Calculated properties

1. rutile stannic oxide (space group P4₂/mnm), Mo incorporated on the Sn sublattice, charge +1, spin 1/2, about D2h symmetry: PBEsol on HSE06 geometries total spin population on the Mo atoms 0.69 electrons, total spin population on the O atoms 0.19 electrons, total spin population on the Sn atoms 0.12 electrons